Simulation summary

compound & symmetry & system & functional & remark & result \\
\hline
Sc3Pd2In4 & P3 & Hf_Sc center, substituted fraction x = 1/9 & r²SCAN & - & DOS near EF (about ±0.4 eV) 0.399 states/eV per atom \\
UAsTe & P4/nmm & V_U (q = 0) center, 24 atoms/cell & HSE & - & DOS near EF (about ±0.4 eV) 0.233 states/eV per atom; spin polarisation near the Fermi level 24.60 %; total spin magnetic moment of the cell 14.16 μB; max. atomic spin moment ms 1.985 μB \\
IrCo5Ni & Cm & - & GGA-PBEsol & - & DOS near EF (about ±0.4 eV) 1.252 states/eV per atom; spin polarisation near the Fermi level -47.58 %; max. atomic spin moment ms 1.669 μB \\
CoPd3 & I4/mmm & Pt_Pd center (site 2 of 2), substituted fraction x = 1/24 & r²SCAN & doubtful: the cells may differ in a second way, such as a distortion that only some of them made, so their differences needn't come from the stated change & DOS near EF (about ±0.4 eV) 0.931 states/eV per atom; spin polarisation near the Fermi level -53.54 %; total spin magnetic moment of the cell 24.7 μB \\